Calculated properties

Calculations on Sb-doped MgZnO₂ (Pmc2₁), 12.5% Sb_Mg, 2.6×10²¹ cm⁻³ (ordered alloy, periodic array of neutral dopants, at the undoped r2SCAN lattice, site symmetry m, no spin-orbit coupling) with HSE06 on r2SCAN geometries (remark: not checked against measurements; the host is distorted throughout the cell; another form is close in energy, and other methods may prefer it) yield a calculated mean energy of the minority-spin impurity band in the gap (above the valence band edge) of 1.09 eV, a calculated bottom of the minority-spin impurity band in the gap (above the valence band edge) of 0.80 eV, a calculated top of the minority-spin impurity band in the gap (above the valence band edge) of 1.16 eV, a filling of the minority-spin impurity band in the gap of 100 %, a share on Sb of the minority-spin impurity band in the gap of 28 % and a share on Sb's neighbors of the minority-spin impurity band in the gap of 56 %.
With LAK on r2SCAN geometries, we obtain for O_P-doped InAlP₂ (P-4m2) at 1.56% site fraction, 3.4×10²⁰ O/cm³ (ordered alloy, periodic array of neutral dopants, at the undoped r2SCAN lattice, no spin-orbit coupling) (remark: not checked against measurements) a calculated mean energy of the minority-spin impurity band in the gap (above the valence band edge) of 1.37 eV, a calculated bottom of the minority-spin impurity band in the gap (above the valence band edge) of 1.18 eV, a calculated top of the minority-spin impurity band in the gap (above the valence band edge) of 1.44 eV, a filling of the minority-spin impurity band in the gap of 0.0 %, a share on O of the minority-spin impurity band in the gap of 11 % and a share on O's neighbors of the minority-spin impurity band in the gap of 45 %.
With HSE06 on r2SCAN geometries, we obtain for SiGe (F-43m) with Mg on 6.25% of the Si sites (1.5×10²¹ cm⁻³) (ordered alloy, periodic array of neutral dopants, at the undoped r2SCAN lattice, no spin-orbit coupling) (remark: not checked against measurements; its carriers are neither clearly free nor bound; the valence band edge is ill-defined) a calculated mean energy of the minority-spin impurity band in the gap (above the valence band edge) of 0.20 eV, a calculated bottom of the minority-spin impurity band in the gap (above the valence band edge) of -0.04 eV, a calculated top of the minority-spin impurity band in the gap (above the valence band edge) of 0.71 eV, a filling of the minority-spin impurity band in the gap of 13 %, a share on Mg of the minority-spin impurity band in the gap of 5 % and a share on Mg's neighbors of the minority-spin impurity band in the gap of 44 %.